First-principles data

[PBEsol0] Cu₈O₃S (space group P-42m): calculated band gap = 2.73 eV
[WC] PbO, freestanding sheet: calculated band gap = 2.70 eV
[HSE06] HfSiO₄ (space group P-3m1): calculated band gap = 5.34 eV; vs measured: HfSiO4 (amorphous): band gap 6.0 eV
[AM05] SrCaZrTiO₆ (space group P4₂/m): calculated band gap = 2.68 eV